TASK on r2SCAN geometries run on 3C-SiC (F-43m) with S on 1.56% of the Si sites (7.6×10²⁰ cm⁻³), periodic array of neutral dopants, at the undoped r2SCAN lattice, site symmetry -43m, no spin-orbit coupling (remark: the same calculation in HSE06 missed its lab check; another form is close in energy, and other methods may prefer it) finished: calculated Δ(EC − EV) of the pristine host with the same density n of jellium-compensated electrons = -0.045 eV, m*_opt (undoped host + jellium, same electron concentration) = 0.346 m_e, unscreened ħω_p (undoped host, same electron count, jellium background) = 2.45 eV
PBEsol run on niobium cluster (n = 3) on a graphene support, unreacted adsorbed state (remark: the same calculation in r2SCAN+rVV10 missed its lab check) finished: ΔE(upright or heaped − flat-lying) = 1.22 eV
CCSD(T)//ωB97X-D3(BJ) run on gas-phase ion-pair formation e⁻ + Mo(CO)(PH3) → Mo(PH3)⁻ (as loosely held pieces) + CO⁺ + e⁻ (remark: not checked against measurements; some of this molecule's thresholds have a large triples correction; a ground state's spin is unsure; the neutral has a lower form) finished: thermodynamic threshold energy at 0 K = 14.66 eV
r2SCAN+rVV10 run on 5-atom indium cluster supported on β-Si3N4(10-10) bearing 4.5 NH2 and 4.5 NH per square nanometre, unreacted adsorbed state (remark: this method missed its lab check; the flat form isn't level) finished: ΔE(upright or heaped − flat-lying) = -0.43 eV